Computed values

GaF3(01-12) at its fivefold site, top Ga atom (originally bonded to 5 F) carrying 1 OiPr (the surface has 1 F fewer), 2.01 nm² cell | r2SCAN+rVV10 | atoms-in-molecules (AIM) Bader charge of Ga: 2.17 e | total net charge on the ligands (Bader): -0.53 e | outward shift of the Ga atom: 0.07 angstrom | minimum Ga-surface bond length: 1.84 angstrom | CN of Ga to the surface (remaining bonds, excluding ligands): 4
Zn4SeS3 (space group P-43m), Ga on Zn's site, an ordered alloy | r2SCAN meta-GGA (remark: this charge state isn't settled) | Bader charge on Ga for defect charge state q = +1: 1.29 e | Bader charge on Ga for defect charge state q = -1: 0.57 e
bare (010) surface of β-Ga$_{2}$O$_{3}$, top Ga atom (originally bonded to 3 O) carrying 3 Cl and 1 PEt3 (the surface has 3 H on its O atoms), 1.37 nm² cell | r2SCAN+rVV10 (remark: a state may be metastable; the surface is metastable, as it has a lower form) | atoms-in-molecules (AIM) Bader charge of Ga: 1.69 e | total net charge on the ligands (Bader): -1.55 e | outward shift of the Ga atom: 1.90 angstrom | minimum Ga-surface bond length: 1.84 angstrom | CN of Ga to the surface (remaining bonds, excluding ligands): 2